Formula  Symmetry  System  Method  e²qQ/h of ⁷³Ge [MHz]  η$_{EFG}$  ∫(ρ↑ − ρ↓) dV over the atom's Voronoi cell [electrons]  s-orbital spin population in the atom's PAW sphere [electrons]  N$_{p}$↑ − N$_{p}$↓ in the atom's PAW sphere [electrons]  N$_{d}$↑ − N$_{d}$↓ in the atom's PAW sphere [electrons]
α-quartz GeO$_{2}$  No. 152  complex of a substitutional fluorine impurity at the oxygen site and a substitutional yttrium impurity at the germanium site, charge +1, spin 1/2, about C1 symmetry, nucleus: Ge with 4 O at 1.73 to 1.80 Å, 1.8 Å from the atom with the most spin  HSE06  -19.6  0.73  -0.008  -0.007  -0.014  0.006